Computed values

formula  symmetry  case  method  remark  result
NbCl⁻ + F dissociation channel of electron attachment to an isolated NbFCl molecule  -  -  PBE0-D3(BJ)//ωB97X-D3(BJ)  not checked against measurements; a ground state's spin is unsure  thermodynamic energy threshold E_thr at 0 K 5.18 eV
aqueous cleavage of the In-O bond of In(OH)2(H2O)-OGa(OH)2(H2O) (a cluster model of an oxide of In, Ga, Zn or Sn, such as IGZO or ITO) by HF2⁻  -  3 additional explicit waters, etchant concentration 1 mol/L, via initial coordination of the entering group to the metal  ωB97M-V/SMD//B3LYP-D4  this method missed its lab check; includes the metal's uptake of water; the metal may hold too few waters; forms with a further bridge, which can be much lower, were left out  G_rel of the product complex (25 °C, reference: infinitely separated reactants) -43.1 kJ/mol
Ru(10-15) with adsorbed CHCCCH  -  -  rev-vdW-DF2  -  adsorption zero-point energy difference, adsorbed minus free state 0.02 eV; total net Bader charge summed over the adsorbate atoms -0.97 e; ΔWF on adsorption, 1.35 nm² per adsorbate -0.20 eV; highest harmonic wavenumber of the adsorbate 2998 cm^-1
Ti(OMe)4 adsorbed on bare NiSi(010), in the setting Pnma, whose b is the shortest axis  -  molecular adsorbate, areal density 0.89 nm⁻²  r2SCAN+rVV10  partly dissociated, with a bond stretched by over 18%; the thin slab distorts; the surface is metastable, as it has a lower form  deformation energy of the surface 0.15 eV; deformation energy of the adsorbate 4.24 eV; interaction energy between the deformed adsorbate and the deformed surface -8.00 eV; Ec^nl contribution to E_ads -0.86 eV
silylation channel of the gas-phase MoO2F2 + SiH4 reaction leading to MoO2(SiH3)F + HF  -  -  r2SCAN-D4//ωB97X-D3(BJ)  not checked against measurements; a species has a lower, rearranged form  H(products) − H(reactants) at 298 K 126.7 kJ/mol
(2×1)-reconstructed Si(100) surface with each dimer atom capped by one Cl  -  O atom (in C4H12HfO4; bonded to C and Hf, and to Si of the surface; one of 2 alike) of reacted Hf(OMe)4 (turned into C4H12Cl2HfO4 (with Cl2 from the slab, on Si)), areal coverage of 0.85 per square nanometer  PBEsol ΔSCF on r2SCAN+rVV10 geometries  its lab check passed, but had no case like this; other products may be lower  O 1s BE (vs. E_vac of the adsorbate-free surface, one-point calibration to experiment) 537.90 eV
gaseous IrOCl⁺  -  doublet, cation of: chlorooxoiridium  ωB97X-D3(BJ)  -  harmonic frequency 1 of 3 (lowest to highest) 121 cm^-1; harmonic frequency 2 of 3 (lowest to highest) 500 cm^-1; harmonic frequency 3 of 3 (lowest to highest) 1146 cm^-1
the reaction cyclo[C(CCH)CHCHCHCH]* → cyclo[C(CCH)CCHCHCH]* + H* on Al/Ir-terminated IrAl(110)  -  -  harmonic transition-state theory on r2SCAN+rVV10//rev-vdW-DF2  the same calculation in rev-vdW-DF2 missed its lab check on barriers  log10 of the forward rate coefficient in s⁻¹ at 200 °C 8.9; log10 of the forward rate coefficient in s⁻¹ at 300 °C 9.7; log10 of the forward rate coefficient in s⁻¹ at 400 °C 10.2; lg(k_rev/s⁻¹) at 300 °C, site-normalised, unit coverages 6.8
wurtzite GaN  P63mc  Cr on Ga's site, net spin 3 μB at charge 0 and 4 μB at charge -1  HSE06  -  acceptor ionization energy (0/1-) 3.01 eV; E_CBM - E(0/1-) 0.20 eV
polar o-phase of HfO2 (space group Pca2_1) doped with Ta at 12.5% of cation sites and charge-balanced by vacancies on 3.12% of cation sites  -  0 GPa, one Hf27Ta4O64 quasirandom supercell, spatially uniform +P to −P switching, tetragonal pathway  r²SCAN  the same calculation in r2SCAN+rVV10 missed its lab check; the tetragonal structure is distorted; real films switch at far lower fields  Ec,int from the path's maximum slope, forward direction 12.2 MV/cm; homogeneous-switching coercive field from the path's steepest slope, backward 12.2 MV/cm
gaseous HfCp2(OtBu)2  -  -  PBE0-D3(BJ)  -  r_min(Hf–C), centre to ligand 2.550 Å; longest Hf–C distance from central atom to ligand 2.570 Å; Hf-L bond length (L bound through O) 1.927 Å; IAO charge on the central Hf 1.42 e; net atomic charge of the central hafnium atom by Bader partitioning 2.46 e
gas-phase reaction Ti(OMe)4 + SiH4 → TiH(OMe)3 + SiH3(OMe)  -  -  ωB97M(2)//PBE0-D3(BJ)  not checked against measurements; the saddle lies below the separated products; a lower saddle may have been missed  apparent enthalpy barrier of the single step at 298 K, relative to infinitely separated reactants 46.5 kJ/mol
Cu2O(100) surface bearing 5.6 bridging OH groups per nm², representing the native oxide of copper  -  reaction Hf(OiPr)4 → Hf(OiPr)3* + OiPr* (with further changes of bonds; Hf(OiPr)4 = tetraisopropoxohafnium), A = 1.43 nm² per cell  r2SCAN+rVV10  this method missed its lab check on barriers; a lower path may exist; crowded by its periodic images  transition-state energy relative to the separated reactants -0.87 eV
clean TiN(100) surface  -  reaction [C4H9N]H* + Ru(EtCp)2 → [C4H9N]Ru(EtCp)* + EtCpH (Ru(EtCp)2 = bis(ethylcyclopentadienyl)ruthenium) at a full inhibitor layer of butylamine (bound by BuNH2 → C4H10N* + ½ H2; 5.6 per nm²), less one molecule per cell,, 1.78 nm² periodic slab, gas held at 10 Pa  transition-state theory on optB88-vdW//r2SCAN+rVV10  not checked against measurements; a lower path may exist; from a constrained structure, not a true saddle; with estimated vibrations  Arrhenius activation energy of the surface reaction starting from the adsorbed state at 250 °C 6.31 eV; log10(k/s⁻¹) from the adsorbed state at 250 °C -47.3; log10 of the probability of reaction per gas-surface collision at 250 °C -55.7
amorphous Ga2O3  -  O atom (bonded to 3 Ga; to 4 Ga without the defect; 3.57 Å from the defect) at interstitial H (charge +1; as a hydroxyl; nearest metals Ga at 2.4 Å, Ga at 2.5 Å, Ga at 2.7 Å, Ga at 3.1 Å and Ga at 3.3 Å)  r²SCAN  not checked against measurements; a learned potential made the glass; includes a lasting rearrangement of the glass; without the cell's charged background, about 0.2 eV higher per unit of positive charge; with the core hole its sign may differ  initial-state ΔBE(O 1s) vs. the O mean in the defect-free film 0.47 eV; initial-state O 1s core-level binding energy shift relative to the same atom in the defect-free structure 0.28 eV
Rh monomer on bare ZrN(100)  -  without surface reaction  PBEsol  the same calculation in r2SCAN+rVV10 missed its lab check  atomic binding energy to the surface, referenced to the atom in vacuum (positive if bound) 5.23 eV
polar orthorhombic (Pca21) ZrO2 with Y on 6.25% of the cation sites and compensating vacancies on 1.56% of the O sites  -  (001) film at +2% biaxial strain, one quasi-random Zr30Y2O63 cell, single domain, axis 1 the long one and 3 along the polarization as counted from fluorite  LDA  not checked against measurements  elastic modulus C44 78 GPa; elastic modulus C55 69 GPa; elastic modulus C66 98 GPa
an isolated pair of neutral B and Bi atoms  -  lowest electronic state found, classical scattering by the repulsive part of the potential, by centre-of-mass energy  scalar-relativistic r2SCAN  not checked against measurements  transport cross section at 100 eV 2.93 Å²; transport cross section at 300 eV 1.68 Å²; transport cross section at 1000 eV 0.813 Å²; transport cross section at 3000 eV 0.366 Å²
hydroxylated monoclinic HfO2(-111), with 2.3 terminal OH and 2.3 bridging OH per nm²  -  surface O atom (bonded to 3 Hf, and to Zr of the adsorbate; 1.3 Å below the adsorbate-free surface's top heavy atom) beside reacted ZrCl4 (split into Cl3Zr (on Hf and O) and Cl (on Hf)), coverage 0.76 per nm²  HSE06 ΔSCF on r2SCAN+rVV10 geometries  its lab check passed, but had no case like this; other products may be lower  O 1s BE (vs. E_vac of the adsorbate-free surface, one-point calibration to experiment) 535.66 eV; oxygen 1s core-electron binding energy shift (ΔCEBE) from the same level in the substrate 0.46 eV
He + Al system (two neutral atoms in free space)  -  lowest-energy electronic solution found  scalar-relativistic r2SCAN  -  E_HOMO at R = 0.6 Å -4.18 eV; E_HOMO at R = 0.7 Å -4.08 eV; E_HOMO at R = 0.8 Å -4.03 eV; E_HOMO at R = 0.9 Å -3.97 eV; E_HOMO at R = 1 Å -3.90 eV; E_HOMO at R = 1.1 Å -3.82 eV
rhombohedral LaAlO3  R-3c  Ge on Al's site, in its lowest form at each charge  DD-r2SCAN  rough, as the host's stress is far from linear; not checked against measurements  trace of the relaxation volume tensor for q = +1, EF at the VBM 1.4 Å3; relaxation volume at charge +1, Fermi level at the bottom of the conduction band 0.0 Å3; rate of change of the formation energy with equibiaxial tensile strain in (001), charge +1, Fermi level at the top of the valence band -31 meV/%; ∂E_form/∂ε for [100] uniaxial loading with free lateral relaxation, tensile strain positive, charge +1, Fermi energy at the VBM -7 meV/%
an isolated pair of neutral Mg and Os atoms  -  lowest electronic state found, spin-unrestricted  scalar-relativistic CCSD(T)  unlike r2SCAN's  net number of unpaired spins at a separation of 1.4 Å 0.00
a free-standing (101) film of 8 cation layers cut from polar orthorhombic (Pca21) Hf0.5Zr0.5O2  -  polar axis c, Hf and Zr in alternate planes, with 3 × (O replaced by 2 F) on each face per 37 Å² cell  r2SCAN on r2SCAN+rVV10 geometries  not checked against measurements; includes the effect of the field from its faces' net charge  excess energy normalised to surface area, averaged over both sides, taking the crystal and free HF and H2O at 0 K as zero -0.976 J/m²; energy above the monoclinic bulk (space group P21/c), with HF and H2O referenced to the free molecules at 0 K -225.6 meV per cation; oxygen-to-fluorine substitution energy of the bare film per O replaced by 2 F (reactant HF, byproduct H2O, negative if favorable) -2.241 eV
amorphous SiO2 surface bearing 4.1 OH groups per nm²  -  reaction O-H* + MoO2Cl2 → O-MoO2Cl* + HCl at a full inhibitor layer of 1,3-diisopropylimidazol-2-ylidene (bound by IiPr + H* → C9H17N2*; 0.7 per nm²), 1.45 nm² periodic slab, gas held at 10 Pa  transition-state theory on r2SCAN+rVV10  not checked against measurements; from a constrained structure, not a true saddle; one patch of a glass that a learned potential made; the slab has a lower form; with estimated vibrations  Arrhenius activation energy of the surface reaction starting from the adsorbed state at 400 °C 0.94 eV; log10 of the prefactor of the reaction from the adsorbed state in s⁻¹ at 400 °C 13.2; log10(k/s⁻¹) from the adsorbed state at 400 °C 6.2; log10 of the probability of reaction per gas-surface collision at 400 °C -0.3